crystal & space group & case & method & remark & result \\
\hline
PtTi₃ & Pm3̄n & point defect Re(Ti), 1 in 24 & PBEsol & - & density of states within about 0.4 eV of the Fermi energy 1.096 states/eV per atom \\
Ba3Sr3Ir3Al2Ga & Cm & - & PBEsol & - & mean atomic volume 33.5 Å3/atom \\
Fe₄Mo & I4/m & (110) facet, 9.0 Å film & PBEsol & - & specific surface energy 3.21 J/m2 \\
HfPdNiAl & P-3m1 & neutral Al interstitial, 32-atom cell, from the pure elements & HSE06 & doubtful: it includes the strain energy of another functional's geometry & formation energy E_f 0.19 eV \\
Al₄Ga₄Fe₄Sc & I4/mmm & point defect Tl(Al), 25% Tl & PBEsol & - & lattice constant c 5.068 Å; average of the 12 shortest interatomic distances from the doping site 2.822 Å; change in average atomic volume 5.410 % \\
La₆PSb₅ & C2/m & (010) facet, 13.5 Å film & LDA & - & vacuum work function 3.90 eV \\
ordered Ga₀.₆Al₀.₄P₀.₈Sb₀.₂ & R3m & - & MACE-MPA-0 (machine-learned potential) & without LO-TO splitting & maximum zone-center phonon frequency (no LO-TO splitting) 428 1/cm \\
ordered Hf₀.₅Ti₀.₅ZrNiSi₃ & Cm & - & HSE06 & doubtful: it includes the strain energy of another functional's geometry & formation energy from the elements -0.47 eV/atom \\
Co₈Mn₃Si₅ & Pm3̄m & point defect Re(Mn), 1 in 6 & PBEsol & - & substitutional energy 2.11 eV \\
InAuZr & - & thin film exposing the (101̄0) face, about 12 Å thick (on the ordered crystal's own axes), with Ag for the outermost Au & HSE06 & - & density of states within about 0.2 eV of the Fermi energy 0.600 states/eV per atom \\
Ti₂Ga₂O₇ & P2₁/c & point defect V(O)× (site 1 of 4), 44-atom cell, from the pure elements & HSE06 & doubtful: it includes the strain energy of another functional's geometry & formation energy E_f 5.41 eV \\
Ti3PtSi4 & Pm & neutral Pt vacancy, 32-atom cell, from the pure elements & vdW-DF2 & doubtful: it includes the strain energy of another functional's geometry & formation energy E_f 0.31 eV \\
CoRu₅MoTa & I4mm & - & r²SCAN & - & mean atomic volume 13.9 Å3/atom \\
ZnRu₅Nb₄ & P4/mmm & (110) facet, 6.7 Å film & r²SCAN & - & density of states within about 0.2 eV of the Fermi energy 0.675 states/eV per atom \\
Cu₅Pd₆V & C2/m & point defect Pt(Cu) (site 3 of 3), 1 in 15 & HSEsol & - & density of states within about 0.4 eV of the Fermi energy 0.371 states/eV per atom \\
ordered PtSSe₀.₆Te₀.₄ & P3m1 & point defect Bi(Se) (site 1 of 3), 1 in 9 & r2SCAN+D3(BJ) & - & density of states within about 0.4 eV of the Fermi energy 0.285 states/eV per atom \\
Al₃Pt₁₂Nb & P4/mmm & point defect V(Al)× (site 1 of 2), 32-atom cell, from the pure elements & r2SCAN+SOC & doubtful: it includes the strain energy of another functional's geometry & formation energy E_f 3.58 eV \\
AuLaPH & P3m1 & - & PBEsol & - & mean atomic volume 17.1 Å3/atom \\
PtSbAs & P2₁3 & point defect Sb(As)×, 48-atom cell, from the pure elements & optB88-vdW & doubtful: it includes the strain energy of another functional's geometry & formation energy E_f 0.65 eV \\
MoRu3Al2 & P4/mmm & - & OFR2 & - & density of states within about 0.4 eV of the Fermi energy 0.623 states/eV per atom \\
PtK₄P₂ & R3̄m & point defect Sr(K) (6-fold site), 1 in 16 & PBEsol & doubtful: a missing or small moment may come from starting with too little spin, or none & density of states within about 0.4 eV of the Fermi energy 0.625 states/eV per atom \\
NiSe₂ & P3̄m1 & 2D form, 5 layers & HSE06+D3(BJ) & doubtful: this k-mesh is coarse for a metal & vacuum work function 5.11 eV \\
ordered SnS₀.₂₅Se₁.₇₅ & - & 2D form & PBEsol & doubtful & ionization potential (IP) 5.96 eV \\
InNiLa & P31m & point defect Cd(In), 1 in 9 & MACE-MPA-0 (machine-learned potential) & - & substitutional energy 0.44 eV \\
Ac₂SiBr₂ & P3̄m1 & - & LDA & - & m_e* 0.26 mₑ \\
Zn₅Cu₆Ge & P2/m & point defect V(Cu)× (next to 4 Cu, 1 Ge and 7 Zn), 24-atom cell & r²SCAN & - & mean outward NN displacement Δr around the defect -0.030 Å; maximum host-atom displacement Δr_max 0.172 Å \\
ordered In₀.₂Ga₀.₆Al₀.₂P₀.₈Sb₀.₂ & Pm & - & MACE-MPA-0+D3(BJ) (machine-learned potential) & - & polycrystalline P-wave velocity 5.302 km/s; polycrystalline transverse sound velocity 2.787 km/s; elastic Debye temperature θ_D 327.4 K \\
CuRh₃ & R3̄m & (112̄0) facet, 8.0 Å film & r²SCAN & - & density of states within about 0.2 eV of the Fermi energy 1.292 states/eV per atom \\
PtSe₂ & R3̄m & 2D form, 3 layers & rVV10 & - & ionization potential (IP) 5.09 eV \\
L12 Ni₃Si & - & point defect In(Ni), 1 in 24 & SevenNet-0 (machine-learned potential) & - & substitutional energy 1.42 eV \\
Ni₂CoSi₆ & C2/m & (100) facet, 7.6 Å film & LDA & - & vacuum work function 5.12 eV \\
Ni₂Pd₂Fe₆CoMn & Pm & - & OFR2 & - & magnetic moment 1.86 μ_B/atom \\